First-principles data

We ran HSE12 on KTlCl4 (I41/a) (+4.5% biaxial strain in the (100) plane, other dimensions held) and found that its calculated band gap is 4.30 eV.

When Zn2BeSe2Te (P3m1) is calculated with DD-r2SCANH, the calculated band gap is 1.96 eV.

We ran r2SCAN meta-GGA on HfAg4Zn (F-43m) (on the lattice of HfLi4Zn) and found that its calculated band gap is 0.00 eV.

We ran N12-SX on SnY3N (Pm-3m) and found that its calculated band gap is 0.00 eV.

When Al3Zr2 (Fdd2) is calculated with MS-B86bl, the calculated band gap is 0.00 eV.

When Pu (Fddd) (+1.2% biaxial strain in the (010) plane) is calculated with HISS (remark: doubtful: it relaxed to a cell whose proportions differ from the given one's by over 8%), the calculated band gap is 0.00 eV. Experiment gives unstrained Pu (γ, orthorhombic, Fddd) a band gap of 0 eV (metallic, no gap).

We ran HSE06 hybrid DFT on Cu3V (Pm-3m) and found that its calculated band gap is 0.00 eV.

We ran HISS on CrBiCl6 (C2) (spins up-up-down) and found that its calculated band gap is 3.92 eV.

When Ni3CuPt6Ru6 (Fmm2) is calculated with r2SCAN+rVV10, the calculated band gap is 0.00 eV.

We ran HSE06 hybrid DFT on PtYb (Pm-3m) (+2.4% biaxial strain in the (111) plane, other dimensions held) and found that its calculated band gap is 0.00 eV.

We ran HSE06 hybrid DFT on rock-salt InP (Fm-3m) (-0.5% biaxial strain in the (001) plane) and found that its calculated band gap is 0.00 eV. In the lab, unstrained InP (F-43m) shows a band gap of 1.35 eV (300 K).

When BaSrLaTaO6 (Cm) (-1.5% uniaxial strain along [001]) is calculated with sX-LDA, the calculated band gap is 4.86 eV.

We ran AK13 on ordered Sr0.5Ca0.5Ti2O5 (P1) (on the lattice of SrCaGe4O10) and found that its calculated band gap is 3.21 eV.

When BaPb4Te5 (Immm) is calculated with WC, the calculated band gap is 1.15 eV.

We ran BEEF-vdW on ordered InAs0.5P0.5 (P4/mmm) and found that its calculated band gap is 0.00 eV.

We ran r2SCAN+rVV10 on Ni15CoFe4 (P4/mmm) and found that its calculated band gap is 0.00 eV.